| Formula | System | Theory | Remark | Harmonic wavenumber [cm-1] |
|---|---|---|---|---|
| amorphous SiO2 slab bearing 4.1 OH per square nanometer of surface | band of the Si-O stretch of OH bonded to Si (mixed with the motion of the slab's own bonds; the higher in wavenumber of 2 such; one mode per cell) at the reacting site before the step O-H* + O-Si(nPr)Cl2* → (O)2Si(nPr)Cl* + HCl (earlier: Si(nPr)Cl3 binds at O-H and loses Cl as HCl), 1.5 nm² cell | PBEsol | such values missed their lab check in r2SCAN+rVV10; one small patch, and a learned potential made the glass | 964 |